DFT results

H-terminated GaN(000-1), neutral Y atom on Ga's site, H on three top atoms in four, 1.05 nm² cell by r²SCAN+rVV10 (remark: this method missed its lab check; includes a rearrangement of the surface) → segregation energy from layer 6 to layer 4, negative if favorable -0.25 eV